{"compound": "Mg5Sc4", "space_group": "#139", "system": "indium-on-magnesium substitution (next to 8 Mg and 4 Sc), 20% In", "method": "MN12-SX", "density of states within about 0.4 eV of the Fermi level [states/eV per atom]": 0.676}
{"compound": "Sc4AlAs3Se3", "space_group": "#25", "method": "PET-OMat-S (machine-learned potential)", "shear modulus (Hill average) [GPa]": 7.72, "Young's modulus (Hill average) [GPa]": 21.32, "highest zone-centre vibration of the computed cell [cm⁻¹]": 320.1, "energy of mixing from Al5As3Se3 and Sc5As3Se3 in the Pmm2 structure [meV/atom]": 1.496, "Poisson's ratio (Hill average)": 0.381, "longitudinal speed of sound in a polycrystal [km/s]": 3.398}
{"compound": "HT-TiPtGe(001) surface", "space_group": "#62", "system": "11.2 Å film", "method": "r2SCAN meta-GGA", "density of states within about 0.2 eV of the Fermi level [states/eV per atom]": 0.585}
{"compound": "Y2BiO2", "space_group": "#139", "system": "palladium-on-bismuth substitution, 1 in 5", "method": "r2SCAN meta-GGA", "density of states within about 0.4 eV of the Fermi level [states/eV per atom]": 0.124}
{"compound": "Ta3Ru4Al", "space_group": "P4/mmm", "method": "MS-PBEl", "density of states within about 0.2 eV of the Fermi level [states/eV per atom]": 0.599}
{"compound": "BaAu2(100) surface", "space_group": "#141", "system": "8.9 Å film", "method": "r2SCAN meta-GGA", "work function [eV]": 3.04}
{"compound": "pyrite-type iron ditelluride(001) surface", "space_group": "#205", "system": "15.4 Å film", "method": "DFT-LDA", "surface energy [J/m2]": 1.07}
{"compound": "ordered Bi2Se0.25S1.25Te1.5", "space_group": "#6", "method": "HSE06+D3(BJ)", "calculated band gap [eV]": 0.60}
{"compound": "ordered Ge0.375Si0.625", "space_group": "#121", "system": "tin-on-germanium substitution (site 1 of 2), 1 in 24", "method": "optB88-vdW", "remark": "doubtful: it includes the strain energy of another functional's geometry", "substitution energy [eV]": 0.43}
{"compound": "YMn7O12", "space_group": "#204", "system": "platinum-on-manganese substitution (4-fold site), 1 in 14", "method": "DFT (PBEsol)", "remark": "not the ground state", "density of states within about 0.4 eV of the Fermi level [states/eV per atom]": 0.422, "spin polarisation near the Fermi level [%]": -14.01, "net spin moment of the cell [μB]": 49.47, "largest spin moment on one atom [μB]": 3.455}
{"compound": "VTaCSi", "space_group": "#164", "method": "r2SCAN meta-GGA", "lattice constant a [Å]": 3.085, "lattice constant c [Å]": 12.12}
{"compound": "SrAu3Sn2(001) surface", "space_group": "#12", "system": "13.2 Å film", "method": "HSE06 hybrid DFT", "work function [eV]": 3.53}
{"compound": "NbRuNiAl", "space_group": "#119", "system": "neutral ruthenium antisite on the niobium site, 32-atom cell", "method": "HSE12s", "density of states within about 0.4 eV of the Fermi level [states/eV per atom]": 0.254}
{"compound": "ordered W0.5Mo0.5S1.5Se0.5", "space_group": "#44", "method": "HSE06+D3(BJ)", "calculated widest gap near the Fermi level [eV]": 1.036, "calculated gap between filled and empty levels [eV]": 1.036}
{"compound": "Mg4Zn4S5Te3", "space_group": "P3m1", "system": "Br substituting for S (site 3 of 5), 1 in 15", "method": "r2SCAN meta-GGA", "lattice constant a [Å]": 4.146, "lattice constant c [Å]": 27.05, "mean distance from the doped site to its 4 nearest neighbours [Å]": 2.777, "change in volume per atom [%]": 2.232}
{"compound": "ordered Hf2.5Zr0.5ZnP", "space_group": "#8", "method": "BLYP", "remark": "doubtful: it includes the strain energy of another functional's geometry", "energy of formation [eV/atom]": -0.49}
{"compound": "Ga3Al2NP4(010) surface", "space_group": "#8", "system": "3.7 Å film", "method": "HSE06 hybrid DFT", "calculated band gap [eV]": 3.13}
{"compound": "Sb2Ga2O4SeS", "space_group": "#107", "method": "MACE-MPA-0 (machine-learned potential)", "energy of formation [eV/atom]": -1.25}
{"compound": "VCrFe2", "space_group": "F-43m", "method": "PBEsol+DMFT", "largest lasting moment of a d shell in the paramagnet [μB]": 1.347, "largest instantaneous moment of a d shell [μB]": 2.136}
{"compound": "ScHf2Rh4Zn", "space_group": "R-3m", "system": "Al substituting for Zn, 1 in 4", "method": "DFT (PBEsol)", "density of states within about 0.4 eV of the Fermi level [states/eV per atom]": 0.593}
{"compound": "RhZnSn", "space_group": "#216", "system": "neutral rhodium antisite on the zinc site, 24-atom cell", "method": "r2SCAN meta-GGA", "mean outward shift of the defect site's first shell of neighbours [Å]": 0.016, "largest shift of a host atom [Å]": 0.044}
{"compound": "scheelite hafnium germanate", "method": "DFT (PBEsol)", "energy of formation [eV/atom]": -2.67}
{"compound": "CsKS(100) surface", "space_group": "#129", "system": "15.1 Å film", "method": "r2SCAN meta-GGA", "calculated smallest direct gap [eV]": 2.300}
{"compound": "ordered In0.5Ga0.5S(100) surface", "space_group": "#11", "system": "12.7 Å film", "method": "DFT-LDA", "electron affinity [eV]": 4.20}
{"compound": "double perovskite Ca2FeReO6(010) surface", "system": "11.1 Å film", "method": "DFT-LDA", "remark": "doubtful", "ionization energy [eV]": 4.41}
{"compound": "PdNb2S6", "space_group": "#12", "system": "neutral sulfur vacancy (site 1 of 3), 27-atom cell", "method": "r2SCAN meta-GGA", "density of states within about 0.4 eV of the Fermi level [states/eV per atom]": 0.284}
{"compound": "Ti2NbSn", "space_group": "Fm-3m", "system": "neutral Nb vacancy, 32-atom cell", "method": "DFT (PBEsol)", "density of states within about 0.4 eV of the Fermi level [states/eV per atom]": 0.787}
{"compound": "La5Pb3S", "space_group": "#193", "system": "neutral lead vacancy, 36-atom cell, from the pure elements", "method": "PET-OMat-S (machine-learned potential)", "defect formation energy [eV]": 2.46}
{"compound": "YFe2GeP", "space_group": "#107", "system": "neutral yttrium vacancy, 25-atom cell", "method": "r2SCAN meta-GGA", "mean outward shift of the defect site's first shell of neighbours [Å]": -0.003, "largest shift of a host atom [Å]": 0.054}
{"compound": "ZrS2Br2", "system": "chlorine-on-bromine substitution in a sheet, 6.25% Cl", "method": "HSE06 hybrid DFT", "calculated widest gap near the Fermi level [eV]": 2.515, "calculated gap between filled and empty levels [eV]": 2.515}
{"compound": "V3AsN", "space_group": "#63", "method": "r2SCAN meta-GGA", "lattice constant a [Å]": 3.137, "lattice constant b [Å]": 10.02, "lattice constant c [Å]": 7.527}
{"compound": "TaIrSi", "space_group": "Pnma", "system": "(110) surface, 9.7 Å film", "method": "r2SCAN meta-GGA", "work function [eV]": 4.51}